First-principles data

According to PBEsol, a freestanding [111]-oriented nanowire, 0.93 nm in diameter, of platinum (space group #225) (temperature 300 K, axial current flow, 31 atoms in the 1D unit cell) (remark: not checked against measurements; very sensitive to the Fermi level) has a Sharvin conductance of 9.27 G₀, a G_ballistic/A of 1.05 ×10¹⁵ S/m², an area-normalized ballistic conductance relative to bulk of 0.496 and a conductivity relative to bulk at the same constant relaxation time of 0.172.
At the RPBE on rescaled r2SCAN geometries level, a freestanding [110]-oriented nanowire, 0.8 nm in diameter, of tantalum arsenide (space group #109) (14-atom Ta7As7 repeat unit, axial transport at 300 K) (remark: not checked against measurements; partly reconstructed from the ideal cut; very sensitive to the Fermi level) shows a Sharvin conductance of 0.902 G₀, a G_ballistic/A of 0.137 ×10¹⁵ S/m², an area-normalized ballistic conductance relative to bulk of 3.15 and a conductivity relative to bulk at the same constant relaxation time of 2.64.